{"compound": "amorphous SiO2 with 4.1 OH per nm²", "system": "reaction [C5H13O2Si]* + Ru(chd)(CO)3 → [C5H13O2Si]Ru(chd)(CO)2* + CO (Ru(chd)(CO)3 = tricarbonyl(1,3-cyclohexadiene)ruthenium) at a full inhibitor layer of trimethoxy(propyl)silane (bound by Si(nPr)(OMe)3 + H* → SiC5H13O2* + CH4O; 2.8 per nm²), 1.45 nm² cell, gas at 10 Pa", "method": "transition-state theory on ωB97M-V//r2SCAN+rVV10", "remark": "not checked against measurements; one patch of a glass that a learned potential made; the slab has a lower form; with estimated vibrations", "Arrhenius activation energy for desorption of the gaseous product at 250 °C [eV]": 0.11, "lg(k_des/s⁻¹) for gaseous product desorption, T = 250 °C": 11.0}
{"compound": "β-Si3N4(0001) surface with OH and NH densities of 6.0 and 6.0 nm⁻², respectively", "system": "reaction Ru(tmm)(CO)3 → Ru(tmm)(CO)2* + CO (Ru(tmm)(CO)3 = tricarbonyl(trimethylenemethane)ruthenium) at a full inhibitor layer of (dimethylamino)trimethylsilane (bound by SiMe3(NMe2) + H* → SiC3H9* + C2H7N; 2.0 per nm²), less one molecule per cell,, at a gas pressure of 10 Pa, in a 1.50 nm² simulation cell", "method": "transition-state theory on r2SCAN+rVV10", "remark": "not checked against measurements; the slab has a lower form; with estimated vibrations", "Arrhenius activation energy for desorption of the gaseous product at 250 °C [eV]": 0.13, "base-10 logarithm of the Arrhenius A factor for release of the gaseous product from the surface, in s⁻¹, at 250 °C": 13.5, "lg(k_des/s⁻¹) for gaseous product desorption, T = 250 °C": 12.2}